{"compound": "2H-copper(I) chromite", "method": "G0W0 from r2SCAN", "least direct gap within one spin by G0W0 from r2SCAN [eV]": 2.91, "splitting of the conduction edge between the spins by G0W0 from r2SCAN [eV]": 0.00, "band gap by G0W0 from r2SCAN [eV]": 2.77, "splitting of the valence edge between the spins by G0W0 from r2SCAN [eV]": 0.00, "measured": "CuCrO2 (R-3m): band gap 3.2 eV"}